{"formula": "YIn2AlS6", "sg": "C2/c", "case": "at 600 K", "xc": "r2SCAN+rVV10", "frequency ω at which the normalized cumulative κL reaches 50% [cm-1]": 31, "frequency ω at which the normalized cumulative κL reaches 90% [cm-1]": 114}
{"formula": "chalcopyrite magnesium germanium phosphide", "xc": "r2SCAN + spin-orbit coupling", "relaxation-time-normalized electrical conductivity of the undoped crystal parallel to the a axis at 900 K [×10¹⁸ per Ω m s]": 0.00017, "relaxation-time-normalized electrical conductivity of the undoped crystal parallel to the c axis at 900 K [×10¹⁸ per Ω m s]": 0.00022}
{"formula": "GaZnPS", "sg": "R3m", "xc": "DFT (r2SCAN)", "rms displacement of S along c at 298 K [angstrom]": 0.083, "u_rms of S perpendicular to c at 298 K [angstrom]": 0.088}
{"formula": "hexagonal tungsten disilicide", "sg": "P6₂22", "xc": "HSE06 + spin-orbit coupling", "intrinsic S at 300 K [μV K⁻¹]": -52, "intrinsic S at 600 K [μV K⁻¹]": -31, "intrinsic S at 900 K [μV K⁻¹]": -2}
{"formula": "AlNd₂O₃N", "sg": "I4mm", "xc": "DFT (r2SCAN)", "max. EO coefficient rij [pm/V]": 4.51, "maximum electro-optic figure of merit n³r [pm/V]": 56.5, "maximum electro-optic figure of merit n³r/ε (ε along the field) [pm/V]": 2.02}
{"formula": "hexagonal antiperovskite BiBa₃N", "xc": "r2SCAN and r2SCAN+rVV10", "ion-clamped dielectric constant": 9.73, "ε_ionic": 22.2, "RI": 3.12, "optical anisotropy Δn": 0.107, "reflectance R (hν < Eg)": 0.265, "electronic polarizability αe [Å³ per formula unit]": 29.8}
{"formula": "Au₂Sr", "sg": "Imma", "xc": "DFT (r2SCAN)", "% change in a per 1% change in cell volume": 0.15, "axial strain εb (%) at a volume strain of 1%": 0.66, "relative change in cell parameter c (%) for a relative volume change of 1%": 0.19}
{"formula": "Ru₃Zr₂Sb₂", "sg": "R3m", "case": "hole-type charge carriers", "xc": "r2SCAN + spin-orbit coupling", "remark": "The undoped crystal's own electrons and holes change the coefficient by 10 μV/K or more up to 10¹⁸ per cm³ at 600 K and up to 10¹⁹ at 900 K, and the second set's often at heavier doping and lower temperature too. Those values hang on the gap, and on giving electrons and holes the same relaxation time. HSE06 gives these bands a gap of 1.15 eV", "thermopower at 300 K for a doping level of 1e+18 cm⁻³ [μV K⁻¹]": 452, "thermopower at 300 K for a doping level of 1e+19 cm⁻³ [μV K⁻¹]": 261, "thermopower at 300 K for a doping level of 1e+20 cm⁻³ [μV K⁻¹]": 113, "thermopower at 300 K for a doping level of 1e+21 cm⁻³ [μV K⁻¹]": 36}